We ran PET-MAD on orthorhombic Ta$_2$MgN$_4$ [#63] (temperature: 1600) and found that its difference between the highest and lowest coefficients of linear thermal expansion along the lattice axes over 300–1600 K, from molecular dynamics with a universal machine-learning interatomic potential is 3.7 ppm/K.